Calculated properties

Formula & System & Method & Remark & Result \\
\hline
IrF6* → IrF5* + F* elementary reaction on Si-terminated IrSi ((011) facet, axes b < a < c) with an I precoverage of 7.6 per nm² & 1.57 nm² cell & harmonic transition-state theory on rev-vdW-DF2 & this method missed its lab check on clean surfaces' barriers; the layer rearranges into a higher form than its reference, and a lower one may exist; any barrier to entering the layer is left out; may be too fast, as any rise to the separated fragments isn't counted & log10 of the reactive sticking coefficient at 300 °C, neglecting site blocking by the layer 0.0 \\
the reaction Co(CH2CHCH2)(CO)3* → Co(CH2CHCH)(CO)3* + H* on Co/Si-terminated CoSi(100) precovered with 2.6 CH2CHCH2 per nm² & 1.56 nm² cell & harmonic transition-state theory on rev-vdW-DF2 & this method missed its lab check on clean surfaces' barriers; any barrier to entering the layer is left out; may be too fast, as any rise to the separated fragments isn't counted & log10 of the reactive sticking coefficient at 300 °C, neglecting site blocking by the layer 0.0 \\
the reaction AlH(CH3)2* → Al(CH3)2* + H* on Al-terminated Al3Ta(110) precovered with 8.6 CH3 per nm² & 1.4 nm² cell & harmonic transition-state theory on RPBE//rev-vdW-DF2 & the layer has a lower arrangement that the search missed; the layer rearranges into a higher form than its reference, and a lower one may exist & log10 of the reactive sticking coefficient at 300 °C, neglecting site blocking by the layer -28.9 \\
the reaction Mo((CH3)3CN)2Cl2* → Mo(CH3C(CH2)(CH3)N)((CH3)3CN)Cl2* + H* on Mo(110) precovered with 2.3 (CH3)3CN per nm² & 1.75 nm² cell & harmonic transition-state theory on r2SCAN+rVV10//rev-vdW-DF2 & the same calculation in rev-vdW-DF2 missed its lab check on clean surfaces' barriers; may be too fast, as any rise to the separated fragments isn't counted & log10 of the reactive sticking coefficient at 300 °C, neglecting site blocking by the layer 0.0 \\
the reaction HCOOH* → HCO* + OH* on Ru(0001) precovered with 5.9 CH3 per nm² & 1.02 nm² cell & harmonic transition-state theory on rev-vdW-DF2 & this method missed its lab check on clean surfaces' barriers; any barrier to entering the layer is left out & log10 of the reactive sticking coefficient at 300 °C, neglecting site blocking by the layer -1.0 \\
H loss from Si3H8* to form SiH3SiH2SiH2* and H* on the Si-terminated (111) facet of C54-type TiSi2 already bearing 8.8 Br adatoms per nm² & 1.36 nm² cell & harmonic transition-state theory on RPBE//rev-vdW-DF2 & the layer has a lower arrangement that the search missed; the surface itself rearranges; counts from the reactant's rearranged layer; the top may be too high, as its layer is in a higher form than the reactant's; the search may have missed a lower arrangement of the layer; may include a further rebuilding of the surface; the layer is metastable & log10 of the reactive sticking coefficient at 300 °C, neglecting site blocking by the layer -34.1 \\
decomposition of adsorbed Rh(Me-amd)(CO)2 into Rh(CH3NC(CH3)NCH2)(CO)2* plus H* on rhodium ((111) facet) preloaded with 10.2 Si per square nanometre & 1.57 nm² cell, Me-amd: N,N'-dimethylacetamidinate & harmonic transition-state theory on optB88-vdW//rev-vdW-DF2 & the same calculation in rev-vdW-DF2 missed its lab check on clean surfaces' barriers; may be too fast, as any rise to the separated fragments isn't counted & log10 of the reactive sticking coefficient at 300 °C 0.0 \\
reaction IrCp(CO)2* → IrCp(CO)* + CO* on Ir(111) precovered with 3.7 NH per nm² & 1.61 nm² cell & harmonic transition-state theory on optB88-vdW//rev-vdW-DF2 & the same calculation in rev-vdW-DF2 missed its lab check on clean surfaces' barriers; the layer has a lower arrangement that the search missed; the search may have missed a lower arrangement of the layer; may be too fast, as any rise to the separated fragments isn't counted & log10 of the reactive sticking coefficient at 300 °C, neglecting site blocking by the layer 0.0 \\
reaction AlH3(N(CH3)3)* → AlH2(N(CH3)3)* + H* on Al-terminated γ-TiAl(110) precovered with 7.3 Br per nm² & 1.37 nm² cell & harmonic transition-state theory on r2SCAN+rVV10//rev-vdW-DF2 & the same calculation in rev-vdW-DF2 missed its lab check on clean surfaces' barriers; the layer has a lower arrangement that the search missed; the surface itself rearranges; counts from the reactant's rearranged layer; the top may be too high, as its layer is in a higher form than the reactant's; may include a further rebuilding of the surface; any barrier to entering the layer is left out; the slab's lower magnetic state isn't used; may be too fast, as any rise to the separated fragments isn't counted & log10 of the reactive sticking coefficient at 300 °C, neglecting site blocking by the layer 0.0 \\
reaction SiH3CH3* → CH3* + SiH3* on Ru/Si-terminated CsCl-type RuSi(110) precovered with 7.2 Cl per nm² & 0.97 nm² cell & harmonic transition-state theory on optB88-vdW//rev-vdW-DF2 & the same calculation in rev-vdW-DF2 missed its lab check on clean surfaces' barriers; the barrier may be too high, as the path starts above the reactants' lowest state; the surface itself rearranges; the layer rearranges into a higher form than its reference, and a lower one may exist & log10 of the reactive sticking coefficient at 300 °C, neglecting site blocking by the layer -10.5 \\
elementary step SiH3N(CH3)2* → N(CH3)2* + SiH3* on NiSi(111) (Ni/Si termination) precovered with 1.3 N,N'-diisopropylacetamidinate per nm² & 1.54 nm² cell, iPr-amd: N,N'-diisopropylacetamidinate & harmonic transition-state theory on RPBE//rev-vdW-DF2 & only an estimate, as no saddle converged; may be too fast, as any rise to the separated fragments isn't counted & log10 of the reactive sticking coefficient at 300 °C, neglecting site blocking by the layer -18.1 \\
Ni(iPr-amd)2* → Ni(CH3CH(CH2)NC(CH3)NCH(CH3)CH3)(iPr-amd)* + H* on Al/Ni-terminated NiAl(110) precovered with 1.8 CH3CH(CH2)CH3 per 100 Å² & 1.64 nm² cell, iPr-amd: N,N'-diisopropylacetamidinate & harmonic transition-state theory on optB88-vdW//rev-vdW-DF2 & the same calculation in rev-vdW-DF2 missed its lab check on clean surfaces' barriers; any barrier to entering the layer is left out; may be too fast, as any rise to the separated fragments isn't counted & log10 of the reactive sticking coefficient at 300 °C, neglecting site blocking by the layer -0.2 \\